[Ru(C6H4O2)(OH)(H2O)3]⁰(aq) (octahedral, doublet, ligand bound by 2 phenolic O; ligand, in any protonation state: catecholate) was studied in B3LYP-D4/C-PCM with no outer waters, where its shortest bond length from Ru to the ligand's phenolic O equals 1.960 Å, its longest bond length from Ru to the ligand's phenolic O equals 2.033 Å, its Ru–OH bond length equals 1.954 angstrom, its shortest Ru–Ow bond distance equals 2.149 angstrom and its longest Ru–water bond distance equals 2.173 angstrom.